Calculated properties

crystal, symmetry, system, method, result
WMo2, Fmmm, +1% uniaxial strain along [001], DFT-PBEsol, longest distance from W to its first shell of neighbours 2.740 Å; mean transverse strain -0.309 %
Cr2WMoN4, Cm, -2.4% biaxial strain in the (100) plane, DFT-PBE, longest distance from W to its first shell of neighbours 2.129 Å; strain normal to the (100) plane 1.420 %
WMo3S8, Pmm2, +1.2% biaxial strain in the (010) plane, PBE+D3(BJ), longest distance from W to its first shell of neighbours 2.412 Å; strain normal to the (010) plane -0.386 %
WMo3Se8, Pmm2, -, r²SCAN+rVV10, longest distance from W to its first shell of neighbours 2.534 Å
HfWO4, Cmmm, -1.5% biaxial strain in the (001) plane, DFT-r2SCAN, longest distance from W to its first shell of neighbours 2.050 Å; strain normal to the (001) plane 1.837 %
W4S5Te3, Cm, -1.2% biaxial strain in the (100) plane, PBE+D3(BJ), longest distance from W to its first shell of neighbours 2.727 Å; strain normal to the (100) plane 0.475 %
W2MoS5Se, Cm, -1% uniaxial strain along [010], PBE+D3(BJ), longest distance from W to its first shell of neighbours 2.523 Å; mean transverse strain 0.206 %
W3MoS2Se6, Pm, -1.5% uniaxial strain along [010], PBE+D3(BJ), longest distance from W to its first shell of neighbours 2.542 Å; mean transverse strain 0.250 %
WMo3Te8, Imm2, +3.6% uniaxial strain along [001], rev-vdW-DF2, longest distance from W to its first shell of neighbours 2.758 Å; mean transverse strain -0.720 %
AlWMo2, P2/m, -0.8% biaxial strain in the (100) plane, DFT-r2SCAN, longest distance from W to its first shell of neighbours 2.725 Å; strain normal to the (100) plane 0.616 %
TiWO5, Cc, +2.4% biaxial strain in the (100) plane, DFT-PBE, longest distance from W to its first shell of neighbours 2.252 Å; strain normal to the (100) plane -1.123 %
WSn3O8, Pmmm, -0.5% biaxial strain in the (100) plane, DFT-PBEsol, longest distance from W to its first shell of neighbours 2.061 Å; strain normal to the (100) plane 0.426 %
W3Mn3B4, Amm2, +3% uniaxial strain along [001], DFT-PBEsol, longest distance from W to its first shell of neighbours 2.335 Å; mean transverse strain -0.732 %
monoclinic WP2, -, +1% biaxial strain in the (010) plane, DFT-PBEsol, longest distance from W to its first shell of neighbours 3.132 Å; strain normal to the (010) plane -0.583 %
NbWO4, Cmmm, +1.2% biaxial strain in the (001) plane, DFT-PBE, longest distance from W to its first shell of neighbours 2.060 Å; strain normal to the (001) plane -0.865 %
Hf2WVO8, C2/m, -3% biaxial strain in the (001) plane, DFT-PBE, longest distance from W to its first shell of neighbours 1.997 Å; strain normal to the (001) plane 3.585 %